According to PET-OMAD-S (machine-learned potential), a neutral missing tungsten atom ($\mathrm{V_{W}}$) in TaW$_2$MoSe$_8$ (P$\bar{6}$m2, no. 187) (36 atoms per supercell, pure elements as reference) (remark: doubtful: it includes the strain energy of another functional's geometry) has a ΔE$_f$ of 4.47 eV.